Simulation summary

baddeleyite-type HfO<sub>2</sub>, copper substituting for hafnium (CuHf), net magnetization 2 μB (q = -1), 1 μB (q = -2), metastable geometry for q = -2
functional: DD-r2SCAN
remark: the spin is unsure; the host also self-traps holes; such barriers missed their lab check, and real ones can be far lower
Marcus barrier for hole capture in charge state -2: 0.33 eV